First-principles data

formula & symmetry & case & method & remark & result \\
\hline
one Ni atom on a perfect GaS monolayer without a substrate & - & - & HSE06+rVV10 on r²SCAN+rVV10 geometries & not checked against measurements & energy barrier for passing through the monolayer from its lowest-energy site 1.72 eV \\
insertion SiH$_2$I$_2$(g) + SiH$_2$(g) → SiH$_2$ISiH$_2$I(g) & - & - & collision theory for hard spheres 5 Å across & not checked against measurements; no saddle was found, and the real rate may be far lower; may be far slower at low pressure & log10 k$_∞$ at 100 °C (upper limit, k$_∞$ in cm³ molecule⁻¹ s⁻¹) -9.4; log10 k$_∞$ at 200 °C (upper limit, k$_∞$ in cm³ molecule⁻¹ s⁻¹) -9.3; log10 k$_∞$ at 300 °C (upper limit, k$_∞$ in cm³ molecule⁻¹ s⁻¹) -9.3; log10 k$_∞$ at 400 °C (upper limit, k$_∞$ in cm³ molecule⁻¹ s⁻¹) -9.2 \\
amorphous indium zinc oxide with an atomic In:Zn ratio of 1:1 & - & Zn atom (bonded to 5 O; to 4 O without the defect; 3.12 Å from the defect) at an O vacancy holding one H (charge -1; as H on metal; the missing O was bonded to 3 In and 1 Zn; nearest metals In at 1.7 Å, In at 2.3 Å, In at 2.5 Å, In at 2.5 Å and Zn at 3.5 Å) & HSE06 on r²SCAN geometries & such values missed their lab check; a learned potential made the glass; it may ionize in a larger cell; metals trap two of the electrons, and in HSE06 such forms are almost never as stable as charge +1 & ⁶⁷Zn C_Q -19.0 MHz \\
wurtzite GaN & P63mc & Al on Ga's site next to a vacancy of Ga, charge 0, spin 3/2, about Cs symmetry, nucleus: Ga with 4 N at 1.92 to 1.96 Å, 1.92 Å from the atom with the most spin, mean of 2 alike, the lower in isotropic coupling's size of 2 such & PBEsol on HSE06 geometries & the isotropic part lacks core polarization & ⁶⁹Ga isotropic hyperfine coupling -26.0 MHz; ⁶⁹Ga anisotropic hyperfine parameter b (A∥ = a + 2b) -0.66 MHz \\